Computed values

MgIr2 (Fd-3m) | PBEsol | DOS near E_F (about ±0.2 eV) 0.917 states/eV per atom | Hill-averaged shear modulus G_H 68.12 GPa | VRH-averaged elastic modulus E 184.6 GPa | single-crystal elastic constant C11 265.7 GPa | single-crystal elastic constant C12 184.5 GPa | single-crystal elastic constant C44 96.38 GPa
WGeSi (I4mm) | r2SCAN | DOS near E_F (about ±0.2 eV) 0.103 states/eV per atom | Drude plasma energy ħω_p averaged over directions 2.628 eV | in-plane Drude plasma frequency 2.526 eV | c-axis unscreened plasma energy 2.822 eV | ρ_0λ averaged over transport directions 51.28 10⁻¹⁶ Ω m² | basal-plane ρλ 55.05 10⁻¹⁶ Ω m²
CaY2Ru (P4/mmm) | MS-B86bl | DOS near E_F (about ±0.2 eV) 0.670 states/eV per atom
Al3NPSb (P3m1), keeping the Ga3NPSb lattice | WC (remark: doubtful) | DOS near E_F (about ±0.2 eV) 0.245 states/eV per atom
W2Ru3Ir3 (Amm2) | PBEsol | DOS near E_F (about ±0.2 eV) 0.524 states/eV per atom | Hill-averaged shear modulus G_H 224.8 GPa | VRH-averaged elastic modulus E 560.3 GPa | Hill-averaged Poisson ratio 0.246 | longitudinal wave speed c_L in a polycrystal 6.018 km/s | speed of sound (shear waves, polycrystal) 3.493 km/s
Sc3Si5 (P-62m) | r2SCAN | DOS near E_F (about ±0.2 eV) 0.361 states/eV per atom
LaCu2Zn2 (I4/mmm), +1% (110) biaxial strain | LDA | DOS near E_F (about ±0.2 eV) 0.662 states/eV per atom
Ni2GaSi (P6_3/mmc), keeping the Ni2GaAl lattice | HISS | DOS near E_F (about ±0.2 eV) 0.210 states/eV per atom